{"compound": "tetragonal Rb₂N₃I", "space_group": "P4/mbm", "method": "GGA-PBEsol", "volume [Å³/atom]": 26}
{"compound": "tetragonal In₄SnTe₅", "space_group": "I4/mmm", "method": "GGA-PBEsol", "volume [Å³/atom]": 30}
{"compound": "tetragonal LiAl₅S₄Se₄", "space_group": "P-42m", "method": "HSE", "volume [Å³/atom]": 23}
{"compound": "La4AgAuSi4", "space_group": "Cm", "method": "GGA-PBEsol", "volume [Å³/atom]": 23}